melt-quenched amorphous Si–B–O–N (32.5 at.% Si, 4.9 at.% B, 43.2 at.% O and 19.4 at.% N)
functional: r2SCAN+rVV10
remark: a learned potential made the glass; the cells have voids
optical relative permittivity ε_opt: 2.65
static dielectric constant (electronic + ionic): 4.84

melt-quenched amorphous Al–P–B–O (23.3 at.% Al, 9.1 at.% P, 4 at.% B and 63.6 at.% O)
functional: r2SCAN+rVV10
remark: a learned potential made the glass
optical relative permittivity ε_opt: 2.51
static dielectric constant (electronic + ionic): 6.20

melt-quenched amorphous GeS (atomic ratio Ge:S = 26:74)
functional: r2SCAN+rVV10
remark: a learned potential made the glass
optical relative permittivity ε_opt: 4.31
static dielectric constant (electronic + ionic): 5.59

melt-quenched amorphous Si–Al–Y–O–N (19.7 at.% Si, 13.3 at.% Al, 4.9 at.% Y, 52.8 at.% O and 9.3 at.% N)
functional: r2SCAN+rVV10
remark: a learned potential made the glass
optical relative permittivity ε_opt: 2.89
static dielectric constant (electronic + ionic): 8.21

amorphous Ta63La37 oxide
functional: r2SCAN+rVV10
remark: a learned potential made the glass
optical relative permittivity ε_opt: 4.22
static dielectric constant (electronic + ionic): 21.0

melt-quenched amorphous Zr–Ge–Te–O (30 at.% Zr, 1.7 at.% Ge, 1.7 at.% Te and 66.7 at.% O)
functional: r2SCAN+rVV10
remark: a learned potential made the glass
optical relative permittivity ε_opt: 4.66
static dielectric constant (electronic + ionic): 23.2

melt-quenched amorphous Hf–Si–Al–O (18.4 at.% Hf, 11.2 at.% Si, 4.4 at.% Al and 65.9 at.% O)
functional: r2SCAN+rVV10
remark: a learned potential made the glass
optical relative permittivity ε_opt: 3.28
static dielectric constant (electronic + ionic): 11.3

melt-quenched amorphous In–Ga–Si–O (27.8 at.% In, 7.5 at.% Ga, 3.9 at.% Si and 60.8 at.% O)
functional: r2SCAN+rVV10
remark: a learned potential made the glass
optical relative permittivity ε_opt: 4.11
static dielectric constant (electronic + ionic): 14.1

melt-quenched amorphous Ta–Bi–Ti–O (16.1 at.% Ta, 9.7 at.% Bi, 6.5 at.% Ti and 67.7 at.% O)
functional: r2SCAN+rVV10
remark: a learned potential made the glass
optical relative permittivity ε_opt: 4.79
static dielectric constant (electronic + ionic): 25.6

amorphous Hf89Al11 oxynitride with 43% N
functional: r2SCAN+rVV10
remark: a learned potential made the glass
optical relative permittivity ε_opt: 5.54
static dielectric constant (electronic + ionic): 24.2

melt-quenched amorphous Sn–Ga–Al–Zn–O (16 at.% Sn, 13.8 at.% Ga, 4.9 at.% Al, 2.6 at.% Zn and 62.7 at.% O)
functional: r2SCAN+rVV10
remark: a learned potential made the glass
optical relative permittivity ε_opt: 3.84
static dielectric constant (electronic + ionic): 12.5

melt-quenched amorphous Zn–In–W–O (17.9 at.% Zn, 15.5 at.% In, 6.4 at.% W and 60.2 at.% O)
functional: r2SCAN+rVV10
remark: a learned potential made the glass
optical relative permittivity ε_opt: 4.30
static dielectric constant (electronic + ionic): 16.5

melt-quenched amorphous SiN:H (32 at.% Si, 38 at.% N and 30 at.% H, mass density 2.261 g cm⁻³)
functional: r2SCAN+rVV10
remark: a learned potential made the glass
optical relative permittivity ε_opt: 3.59
static dielectric constant (electronic + ionic): 6.32

melt-quenched amorphous GeTeSeS (atomic ratio Ge:Te:Se:S = 37:30:14:19)
functional: r2SCAN+rVV10
remark: a learned potential made the glass
optical relative permittivity ε_opt: 9.76
static dielectric constant (electronic + ionic): 16.2

melt-quenched amorphous GeSiTeSe (atomic ratio Ge:Si:Te:Se = 24:10:25:41)
functional: r2SCAN+rVV10
remark: a learned potential made the glass
optical relative permittivity ε_opt: 8.43
static dielectric constant (electronic + ionic): 13.8

melt-quenched amorphous Si–Na–Zr–Ti–O (20.3 at.% Si, 10 at.% Na, 4.6 at.% Zr, 3.4 at.% Ti and 61.7 at.% O)
functional: r2SCAN+rVV10
remark: a learned potential made the glass
optical relative permittivity ε_opt: 2.66
static dielectric constant (electronic + ionic): 7.74

melt-quenched amorphous Zr–Ba–O–N (34.8 at.% Zr, 3.9 at.% Ba, 36.8 at.% O and 24.5 at.% N)
functional: r2SCAN+rVV10
remark: a learned potential made the glass
optical relative permittivity ε_opt: 5.85
static dielectric constant (electronic + ionic): 27.7

melt-quenched amorphous Hf–Sc–Si–O–N (30.5 at.% Hf, 4.5 at.% Sc, 2.2 at.% Si, 43.9 at.% O and 18.8 at.% N)
functional: r2SCAN+rVV10
remark: a learned potential made the glass
optical relative permittivity ε_opt: 5.23
static dielectric constant (electronic + ionic): 24.4

melt-quenched amorphous Al–Hf–O–N (22.7 at.% Al, 18.6 at.% Hf, 34.1 at.% O and 24.7 at.% N)
functional: r2SCAN+rVV10
remark: a learned potential made the glass
optical relative permittivity ε_opt: 4.63
static dielectric constant (electronic + ionic): 17.5

melt-quenched amorphous Al–B–Ca–Si–O (17.9 at.% Al, 12.6 at.% B, 6.9 at.% Ca, 3.3 at.% Si and 59.3 at.% O)
functional: r2SCAN+rVV10
remark: a learned potential made the glass
optical relative permittivity ε_opt: 2.55
static dielectric constant (electronic + ionic): 7.19

melt-quenched amorphous Hf–Mg–O (20 at.% Hf, 20 at.% Mg and 60 at.% O)
functional: r2SCAN+rVV10
remark: a learned potential made the glass
optical relative permittivity ε_opt: 3.73
static dielectric constant (electronic + ionic): 16.5

melt-quenched amorphous Sn–Ga–O (18.5 at.% Sn, 17.8 at.% Ga and 63.7 at.% O)
functional: r2SCAN+rVV10
remark: a learned potential made the glass
optical relative permittivity ε_opt: 4.05
static dielectric constant (electronic + ionic): 14.3

melt-quenched amorphous Hf–Al–Zr–O (22.4 at.% Hf, 10.2 at.% Al, 2.5 at.% Zr and 65 at.% O)
functional: r2SCAN+rVV10
remark: a learned potential made the glass
optical relative permittivity ε_opt: 4.02
static dielectric constant (electronic + ionic): 18.3

amorphous Ge27As19Te54
functional: r2SCAN+rVV10
remark: a learned potential made the glass
optical relative permittivity ε_opt: 16.6
static dielectric constant (electronic + ionic): 26.0

amorphous B70Na30 oxide
functional: r2SCAN+rVV10
remark: a learned potential made the glass
optical relative permittivity ε_opt: 2.26
static dielectric constant (electronic + ionic): 5.59

amorphous Si64B26La10 oxide
functional: r2SCAN+rVV10
remark: a learned potential made the glass
optical relative permittivity ε_opt: 2.34
static dielectric constant (electronic + ionic): 5.22

melt-quenched amorphous Zr–Hf–Sc–Ta–O (19.4 at.% Zr, 5 at.% Hf, 4.7 at.% Sc, 4.3 at.% Ta and 66.6 at.% O)
functional: r2SCAN+rVV10
remark: a learned potential made the glass
optical relative permittivity ε_opt: 4.62
static dielectric constant (electronic + ionic): 23.6

amorphous Sb45Ge6Se49
functional: r2SCAN+rVV10
remark: a learned potential made the glass
optical relative permittivity ε_opt: 14.5
static dielectric constant (electronic + ionic): 31.9

amorphous In47Zn27W16Ga10 oxide
functional: r2SCAN+rVV10
remark: a learned potential made the glass
optical relative permittivity ε_opt: 4.27
static dielectric constant (electronic + ionic): 17.0

amorphous Al54Hf46 oxynitride with 44% N
functional: r2SCAN+rVV10
remark: a learned potential made the glass
optical relative permittivity ε_opt: 4.68
static dielectric constant (electronic + ionic): 17.6

melt-quenched amorphous GePSeS (atomic ratio Ge:P:Se:S = 36:7:51:6)
functional: r2SCAN+rVV10
remark: a learned potential made the glass
optical relative permittivity ε_opt: 7.75
static dielectric constant (electronic + ionic): 12.0

melt-quenched amorphous Si–Y–Al–O–N (21.8 at.% Si, 13.9 at.% Y, 1.9 at.% Al, 53.1 at.% O and 9.4 at.% N)
functional: r2SCAN+rVV10
remark: a learned potential made the glass
optical relative permittivity ε_opt: 3.15
static dielectric constant (electronic + ionic): 9.85